- ScAl7N8 (space group Cm), W on Sc's site, an ordered alloy, in the growth that favours it most, with chemical potentials relative to the elements of 0 eV for W and -3.33 eV for Sc: r²SCAN with HSE06 band edges (remark: the host itself is unstable; the chemical potentials are unsure; an unsure finite-size correction; not checked against measurements) formation energy with Fermi level at valence band top (charge +3) -5.86 eV, formation energy with Fermi level at valence band top (charge -3) 18.78 eV
- 2H-tungsten diselenide, platinum substitutional on tungsten, with the pure elements as reservoirs: hybrid DFT (HSE06) (remark: not converged with the cell's size; a hybrid suits this metal reservoir poorly; not checked against measurements) formation energy with Fermi level at valence band top (charge +1) 3.38 eV
- triclinic ordered Hf0.5Zr0.5O2 (space group P-1), nitrogen substitutional on oxygen, an ordered alloy, on the 2i site with 1 Hf + 2 Zr + 1 O neighbours at a mean 2.20 Å, with the pure elements as reservoirs: hybrid DFT (HSE06) (remark: not checked against measurements) formation energy with Fermi level at valence band top (charge -1) 7.66 eV
- rutile germanium dioxide (space group P42/mnm), magnesium substitutional on germanium, in the growth that favours it most, with chemical potentials relative to the elements of -5.21 eV for Mg and -3.25 eV for Ge: r²SCAN with HSE06 band edges + a polaron self-interaction correction (remark: not checked against measurements) formation energy with Fermi level at valence band top (charge -1) 4.64 eV
- bixbyite scandium oxide, phosphorus substitutional on oxygen, in the growth that favours it most, with chemical potentials relative to the elements of 0 eV for P and -4.17 eV for O: r²SCAN with HSE06 band edges (remark: an unsure finite-size correction; not checked against measurements) formation energy with Fermi level at valence band top (charge +5) -9.51 eV, formation energy with Fermi level at valence band top (charge +4) -7.09 eV
- alpha-germanium telluride (space group R3m), scandium substitutional on germanium, in the growth that favours it most, with chemical potentials relative to the elements of -3.48 eV for Sc and 0 eV for Ge: r²SCAN+rVV10 with HSE06 band edges + a hydrogenic model with r²SCAN's band mass (remark: not checked against measurements) formation energy with Fermi level at valence band top (charge 0) 1.26 eV
- 4H-SiC (space group P63mc), interstitial F, in the growth that favours it most, with chemical potentials relative to the elements of -4.09 eV for F: r²SCAN with HSE06 band edges (remark: a lower state may be missing; not checked against measurements) formation energy with Fermi level at valence band top (charge +1) 4.78 eV, formation energy with Fermi level at valence band top (charge -1) 6.75 eV, formation energy with Fermi level in mid gap 5.19 eV
- h-boron nitride, palladium substitutional on boron, in the growth that favours it most, with chemical potentials relative to the elements of 0 eV for Pd and -1.77 eV for B: r²SCAN+rVV10 with HSE06 band edges (remark: not converged with the cell's size; an unsure finite-size correction; not checked against measurements) formation energy with Fermi level at valence band top (charge -3) 19.35 eV
- diamond (carbon), tungsten at an interstitial site, in the growth that favours it most, with chemical potentials relative to the elements of -0.46 eV for W: r²SCAN with HSE06 band edges (remark: a lower state may be missing; an unsure finite-size correction; not checked against measurements) formation energy with Fermi level at valence band top (charge +2) 19.99 eV
- α-germanium, substitutional molybdenum atom, in the growth that favours it most, with chemical potentials relative to the elements of -0.43 eV for Mo and 0 eV for Ge: r²SCAN with HSE06 band edges (remark: an unsure finite-size correction; the defect may not keep this charge in a larger cell; not checked against measurements) formation energy with Fermi level at valence band top (charge -2) 4.59 eV, formation energy with Fermi level at valence band top (charge -3) 6.02 eV
- zinc-blende indium antimonide (space group F-43m), tungsten substitutional on indium, in the growth that favours it most, with chemical potentials relative to the elements of 0 eV for W and -0.41 eV for In: r²SCAN+rVV10 with HSE06 band edges (remark: an unsure finite-size correction; not checked against measurements) formation energy with Fermi level at valence band top (charge +3) 3.94 eV, formation energy with Fermi level at valence band top (charge +1) 2.98 eV, formation energy with Fermi level in mid gap 3.16 eV
- beta-silicon nitride (space group P63/m), potassium substitutional on silicon, in the growth that favours it most, with chemical potentials relative to the elements of -0.47 eV for K and -1.6 eV for Si: r²SCAN with HSE06 band edges + a polaron self-interaction correction (remark: not converged with the cell's size; not checked against measurements) formation energy with Fermi level at valence band top (charge -2) 11.94 eV, formation energy with Fermi level in mid gap 6.17 eV